First-principles data

RPBE predicts that Te solute atom at the [001] symmetric tilt Σ5 (210) grain boundary in face-centred cubic Cu (Γ = 1/0.86 atoms/nm²) (remark: only its sign in r2SCAN was checked against measurements) has a Rice-Wang change in the work of separation per solute atom (negative if embrittling) (solute left where the cleavage finds it) of -1.94 eV.
r²SCAN predicts that Ni segregated at the Σ7 (21-30)[0001] symmetric tilt grain boundary in hcp Ru (Γ = 1/0.61 atoms/nm²) (remark: only its sign was checked against measurements; the host has moments that may be an artifact) has a Rice-Wang change in the work of separation per solute atom (negative if embrittling) (solute left where the cleavage finds it) of -0.16 eV and a change in the work of separation per area (solute left where the cleavage finds it) of -0.04 J/m².